Calculations on C on O's site next to La on Hf's site in HfO2 (space group Pca21) (charge 0, spin 1/2, on the O site with 4 Hf at a mean 2.18 Å, about C1 symmetry, nucleus: O with 4 Hf at 2.13 to 2.40 Å, 2.52 Å from the atom with the most spin) with PBEsol on HSE06 geometries (remark: the electron may be partly the host's own) yield an isotropic ¹⁷O hyperfine coupling a of -18.5 MHz, an axial ¹⁷O hyperfine coupling b (A∥ = a + 2b) of -8.24 MHz, a quadrupole coupling eQVzz/h of ¹⁷O of -0.88 MHz and a net spin on the atom (in its Voronoi cell) of 0.054 electrons.
Calculations on a defect pair of interstitial fluorine and zirconium-site titanium in m-ZrO2 (charge -2, spin 1/2, about C1 symmetry, nucleus: O with 1 Ti at 1.97 Å and 2 Zr at 2.06 to 2.10 Å, 1.97 Å from the atom with the most spin) with DD-PBE0 on HSE06 geometries yield an isotropic ¹⁷O hyperfine coupling a of 3.51 MHz, an axial ¹⁷O hyperfine coupling b (A∥ = a + 2b) of -0.44 MHz, a quadrupole coupling eQVzz/h of ¹⁷O of -1.14 MHz and a net spin on the atom (in its Voronoi cell) of -0.003 electrons.
With HSE, we obtain for interstitial cobalt in α-Al2O3 (space group R-3c) (charge 0, spin 1/2, about C1 symmetry, nucleus: O with 4 Al at 1.89 to 2.00 Å, 2.37 Å from the atom with the most spin) (remark: this charge is never the stable one) an isotropic ¹⁷O hyperfine coupling a of -25.4 MHz, an axial ¹⁷O hyperfine coupling b (A∥ = a + 2b) of -4.13 MHz, a quadrupole coupling eQVzz/h of ¹⁷O of 1.69 MHz, a field-gradient asymmetry η of 0.79, a net spin on the atom (in its Voronoi cell) of 0.022 electrons and a net s spin on the atom (in its PAW sphere) of 0.003 electrons.